{"formula": "crystalline Ta3Ni/HfO2, interfacial oxygen 4.5 nm⁻²", "xc": "r2SCAN with HSE06 band edges", "remark": "a learned potential made the glass; doubtful", "φBp [eV]": 3.973}
{"formula": "bilayer with GaSe on top of Mo0.25W0.75S2", "xc": "r2SCAN+rVV10 with HSE06 band edges", "remark": "this method failed a lab check: barrier for holes", "ΔEv (Mo0.25W0.75S2 relative to GaSe) [eV]": 0.370}
{"formula": "Pm-3m TbMg(100) on R-3m CuCrO2(1-102)", "xc": "r2SCAN+rVV10 with HSE06 band edges", "remark": "this method failed a lab check: a barrier's change between two metals on one substrate; 4f levels left out", "φBn [eV]": 1.37, "φBp [eV]": 1.89}
{"formula": "trigonal Sc2C(10-10)/trigonal SiO2(10-10) interface", "xc": "r2SCAN+rVV10 with HSE06 band edges", "remark": "this method failed a lab check: a barrier's change between two metals on one substrate", "φBn [eV]": 1.84, "φBp [eV]": 6.03}
{"formula": "cubic TbHg(100) grown on orthorhombic Rb2Se3(010)", "xc": "r2SCAN+rVV10", "shortest interfacial contact distance [Å]": 2.71, "interfacial dipole [eV]": 1.95}
{"formula": "Hf dopant on the interfacial Ni site of the NiSi(100)/Si(111) contact", "case": "1.3×10¹⁴/cm²", "xc": "DFT-HSE06", "remark": "another sort of site lies lower; the contact is strongly strained; an idealized interface; the same calculation in r2SCAN failed its lab check", "ΔE (substituting for Si in NiSi atomic layer 2, relative to the main interface site) [eV]": -0.54, "energy difference ΔE when replacing Ni in the fourth NiSi atomic layer, measured from the main interface site [eV]": 0.00, "E(Ni site, bulk NiSi) − E(main interface site) [eV]": 1.13}
{"formula": "interface of BiSc0.75Y0.25O3 with La0.5Bi0.5ScO3 on a (001) CaZr0.75Ti0.25O3 substrate", "xc": "a dielectric-dependent hybrid+SOC", "ΔEv (BiSc0.75Y0.25O3 relative to La0.5Bi0.5ScO3) [eV]": 0.119, "theoretical bandgap of BiSc0.75Y0.25O3 [eV]": 3.616, "theoretical bandgap of La0.5Bi0.5ScO3 [eV]": 3.789}
{"formula": "orthorhombic NiGe(001)/tetragonal HfO2(100) interface", "xc": "r2SCAN+rVV10 with HSE06 band edges", "remark": "this method failed a lab check: a barrier's change between two metals on one substrate", "φBn [eV]": 2.06, "φBp [eV]": 4.25}
{"formula": "3C-SiC(110) covered by PdCoO2", "xc": "DFT-r2SCAN", "interface energy E_int [J/m²]": -0.70}
{"formula": "ferroelectric orthorhombic ZrO2(100) grown on orthorhombic Ba2ZnBi2(010)", "xc": "r2SCAN+rVV10", "work of separation (WoS) [J/m²]": 0.88, "shortest interfacial contact distance [Å]": 2.67, "interfacial dipole [eV]": 0.74}
{"formula": "2L-ZnCl2", "xc": "r2SCAN+rVV10", "remark": "this method failed a lab check: normal stiffness", "normal interface stiffness (Knn) [GPa/nm]": 39.0}
{"formula": "La2Si2O7 gate dielectric on Si", "xc": "DFT-r2SCAN", "remark": "a learned potential made the glass; this method failed its lab check", "density of the insulating layer [g/cm^3]": 4.480, "electronic contribution to the insulator's dielectric constant": 3.163}
{"formula": "cubic ZrRu(100)/rhombohedral CrBr3(0001) interface", "xc": "r2SCAN+rVV10 with HSE06 band edges", "remark": "this method failed a lab check: a barrier's change between two metals on one substrate", "φBn [eV]": 0.98, "φBp [eV]": 2.02}
{"formula": "B2 ErMg(110) grown on rock-salt InTe(110)", "xc": "r2SCAN+rVV10", "work of separation (WoS) [J/m²]": 1.98, "shortest interfacial contact distance [Å]": 2.92, "contact potential difference V_CPD [eV]": -0.66}
{"formula": "interface of β-In0.25Ga1.75O3 with β-Al1.25Ga0.75O3 on a (010) β-Ga2O3 substrate", "xc": "a dielectric-dependent hybrid+SOC", "ΔEc (β-Al1.25Ga0.75O3 relative to β-In0.25Ga1.75O3) [eV]": 1.489, "theoretical bandgap of β-In0.25Ga1.75O3 [eV]": 4.846, "theoretical bandgap of β-Al1.25Ga0.75O3 [eV]": 6.367}
{"formula": "Fm-3m TiC(100) on Fd-3m Lu2Ti2O7(100)", "xc": "r2SCAN+rVV10", "shortest interfacial contact distance [Å]": 1.36, "interfacial dipole [eV]": 1.17}